First-principles data

r²SCAN predicts that interstitial H in monoclinic hafnium oxide (P2₁/c, monoclinic) (charge -1) (remark: such values missed their lab check, which had only other elements; the frozen core may make Hf's shifts 10 to 20% too large) has a mean initial-state Hf 4f binding energy shift of 2 atoms at 2.0 Å from the defect centre, relative to the pristine crystal of -0.36 eV, a Hf 4f E_B(defective) − E_B(pristine) in the initial-state picture for an atom 2.5 Å from the defect centre of -0.18 eV, a Hf 4f E_B(defective) − E_B(pristine) in the initial-state picture for an atom 3.1 Å from the defect centre of -0.18 eV, a mean initial-state Hf 4f binding energy shift of 2 atoms at 3.2 Å from the defect centre, relative to the pristine crystal of -0.15 eV, a Hf 4f E_B(defective) − E_B(pristine) in the initial-state picture for an atom 4.0 Å from the defect centre of -0.42 eV and a Hf 4f E_B(defective) − E_B(pristine) in the initial-state picture for an atom 4.2 Å from the defect centre of -0.32 eV.
r²SCAN gives the N–C complex (N_O–C_O) in HfZrO₄ (HZO) (Pc, monoclinic) (polar orthorhombic phase, Hf and Zr in alternate (001) planes, charge -1, on the O site with 2 Hf at 2.12 to 2.24 Å and 2 Zr at 2.15 to 2.26 Å and the O site with 2 Zr at 2.04 to 2.16 Å and 1 Hf at 2.13 Å) (remark: such values missed their lab check, which had only other elements; the frozen core may make Hf's shifts 10 to 20% too large) a Hf 4f E_B(defective) − E_B(pristine) in the initial-state picture for an atom 2.1 Å from the defect centre of -0.84 eV, a Hf 4f E_B(defective) − E_B(pristine) in the initial-state picture for an atom 3.2 Å from the defect centre of -0.15 eV, a Hf 4f E_B(defective) − E_B(pristine) in the initial-state picture for an atom 3.6 Å from the defect centre of -0.05 eV and a Hf 4f E_B(defective) − E_B(pristine) in the initial-state picture for an atom 4.4 Å from the defect centre of -0.30 eV.